Computed values

- the gas-phase dissociation SnMe3(tBu) → SnMe2(tBu) + CH3: B2GP-PLYP-D3(BJ)//ωB97X-D3(BJ) (remark: not checked against measurements) bond dissociation energy at 0 K 2.91 eV
- NiLaBN (space group P4/nmm, no. 129), DFT-r2SCAN optimised crystal structure: HSE ballistic conductance per area (across the (001) plane) 0.391 ×10¹⁵ S/m², ballistic conductance per area (across the (100) plane) 0.621 ×10¹⁵ S/m², ballistic conductance per area (across the (110) plane) 0.637 ×10¹⁵ S/m², ballistic conductance per area (across the (101) plane) 0.580 ×10¹⁵ S/m², ballistic conductance per area (across the (111) plane) 0.611 ×10¹⁵ S/m²
- gaseous Ta(NtBu)(OH), name: (tert-butylimido)(hydroxo)tantalum: PBE0-D3(BJ)//ωB97X-D3(BJ) electronic energy of the triplet relative to the singlet 0.30 eV
- dissociation of adsorbed C2H6 into 2 adsorbed CH3 on Ru(10-11): RPBE//rev-vdW-DF2 (remark: only an estimate, as no saddle converged; the reactant is unbound in this method, so this means little) activation barrier from the adsorbed reactant 2.08 eV
- the gas-phase dissociative ionization e⁻ + ZnMe(NC4H8) → ZnMe⁺ + NC4H8 + 2 e⁻, ligand: pyrrolidino: B2GP-PLYP-D3(BJ)//ωB97X-D3(BJ) (remark: not checked against measurements) thermochemical threshold energy at 0 K 10.20 eV
- the aqueous cleavage of the Si-Cl bond of Si(OSiH3)(OH)2-Cl (a cluster model of SiO2 with leftover Cl) by F⁻, 3 further explicit waters, etchant at 1 mol/L, associative path: B3LYP-D4/C-PCM (remark: this method missed its lab check) Gibbs energy rise at 25 °C (between the two points that set ωB97M-V's barrier) 38.3 kJ/mol
- the aqueous equilibrium [SnCl(H2O)5]³⁺ + Cl⁻ ⇌ [SnCl2(H2O)4]²⁺ + H2O: r2SCAN-D4/SMD//B3LYP-D4 with no outer waters (remark: the same calculation in ωB97M-V/SMD missed its lab check; the method's mean absolute error on like measurements is 8.8 log units) log10 of the binding constant at 25 °C 19.2
- dissociative electron attachment to gas-phase CHCl2Br yielding CHClBr⁻ + Cl: PBE0-D3(BJ)//ωB97X-D3(BJ) (remark: not checked against measurements) thermochemical threshold energy at 0 K 1.73 eV
- amorphous InGaZnO4, O atom (bonded to 2 In and 1 Zn; 3.86 Å from the defect) at interstitial H (charge -1; as a hydroxyl; nearest metals Zn at 2.5 Å, Zn at 2.6 Å, In at 2.6 Å, In at 2.8 Å and Ga at 2.9 Å): r²SCAN (remark: such values missed their lab check; a learned potential made the glass; metals trap two of the electrons, and in HSE06 such forms are almost never as stable as charge +1; includes a lasting rearrangement of the glass; the sign means little, as η is near 1) quadrupole coupling C_Q of ¹⁷O 4.79 MHz, field-gradient asymmetry η 0.90
- aqueous cleavage of the Si-H bond of Si(SiH3)3-H (a cluster model of silicon) by water (helped by ethylenediamine), 3 extra explicit H2O, [etchant] = 1 M, associative pathway: r2SCAN-D4/SMD//B3LYP-D4 (remark: this method missed its lab check) Gibbs energy of the reactant complex relative to the separated reactants (25 °C) 26.3 kJ/mol, Gibbs energy of the first transition state relative to the separated reactants (Si-O forms, 25 °C) 70.6 kJ/mol, Gibbs energy of the intermediate relative to the separated reactants (adduct, 25 °C) 60.7 kJ/mol, Gibbs energy of the second transition state relative to the separated reactants (Si-H breaks and H transfer, 25 °C) 77.2 kJ/mol, Gibbs energy of the product complex relative to the separated reactants (25 °C) -30.3 kJ/mol
- a-InGaO (In:Ga = 1:5), O atom (bonded to 3 In and 1 Ga; 3.97 Å from the defect) at an O vacancy holding one H (charge -1; as H on metal; the missing O was bonded to 1 In and 2 Ga; nearest metals Ga at 1.9 Å, In at 2.0 Å, Ga at 2.4 Å, Ga at 3.4 Å and Ga at 3.6 Å): LAK on r2SCAN geometries (remark: such values missed their lab check; a learned potential made the glass; metals trap two of the electrons, and in HSE06 such forms are almost never as stable as charge +1) quadrupole coupling C_Q of ¹⁷O 2.10 MHz
- pristine α-Al2O3(0001), ordered monolayer of the alcohol C8H18O (R-OH → RO* + H*, R = octyl, H* on a surface anion): rev-vdW-DF2 (remark: not checked against measurements; a small difference, which magnifies errors; at one density or more, protons moved, so the layer isn't quite the equation's product; at one density or more, a surface atom has sunk, which raises the work function, and another form may be as low) reaction energy per added molecule (on going from 2.56 to 3.41 per nm², negative if favourable) -2.3 eV, reaction energy per added molecule (on going from 3.41 to 5.11 per nm², negative if favourable) -2.2 eV